Computed values

Formula; System; Method; Remark; Specific resistance of one spin channel alone (spin up) [fΩ m²]; Specific resistance of one spin channel alone (spin down) [fΩ m²]
Mn at the Σ9 (114)[1-10] symmetric tilt grain boundary in fcc Cu; on Cu sites, solute coverage 0.92 atoms/nm²; LDA + Landauer transport; "the same calculation in r2SCAN missed its lab check on pure metals' clean boundaries; a lower structure may exist; what a magnetic solute adds depends strongly on the functional; may not be converged"; 0.238; 0.403
MnP-type NiSi (111) twin boundary with Mn in place of Si; number of solute atoms per unit GB area = 2.63 nm⁻²; r2SCAN + Landauer transport; "this method missed its lab check on pure metals' clean boundaries; the solute hardly binds there; the solute's site lies off the boundary plane; the solute changed the boundary's structure; what a magnetic solute adds depends strongly on the functional; may not be converged"; 3.60; 3.64
Co at the Al site of the Σ3 (112) symmetric tilt grain boundary about [1-10] in L1₂ Al3Sc; number of solute atoms per unit GB area = 0.61 nm⁻²; LDA + Landauer transport; "the same calculation in r2SCAN missed its lab check on pure metals' clean boundaries; what a magnetic solute adds depends strongly on the functional; the functionals differ on the solute's moment; may not be converged; its magnetic state is unsure"; 3.88; 3.88
the (10-16)[1-210] symmetric tilt grain boundary in hcp Ti; -; LDA + Landauer transport; "the same calculation in r2SCAN missed its lab check; its magnetic state is unsure"; 4.31; 4.31